Cs<sub>2</sub>AuAs (space group Cmcm, #63) (ε<sub>biax</sub> = +1.5% in the (001) plane) was studied in DFT (PBEsol) (remark: doubtful), where its static dielectric constant ε<sub>0</sub> equals 14.1.
LiHfPtGa (space group F-43m) was studied in DFT (PBEsol), where its static dielectric constant ε<sub>0</sub> equals 23.5.
Ba<sub>2</sub>WO<sub>5</sub> (space group Pnma, #62) (+2% axial strain in the [001] direction) was studied in DFT (r2SCAN), where its static dielectric constant ε<sub>0</sub> equals 75.0.
ZnSnSSe (space group Cm, #8) was studied in DFT (r2SCAN), where its static dielectric constant ε<sub>0</sub> equals 10.0.
Within DFT (r2SCAN), Na<sub>2</sub>SnTeO<sub>6</sub> (space group R3, #146) (-2% axial strain in the [0001] direction) is found to have a static dielectric constant ε<sub>0</sub> of 7.3.
Within DFT (PBEsol), Tl<sub>2</sub>PdCl<sub>3</sub>Br (space group Amm2, #38) is found to have a static dielectric constant ε<sub>0</sub> of 13.0.
Li2Tl2STeSe2 (space group P1) was studied in DFT (PBEsol) (remark: doubtful), where its static dielectric constant ε<sub>0</sub> equals 14.1.
Within DFT (PBEsol), SrNiTeO6 (space group P312) (+2.4% biaxial strain in the (0001) plane) (remark: doubtful) is found to have a static dielectric constant ε<sub>0</sub> of 11.4.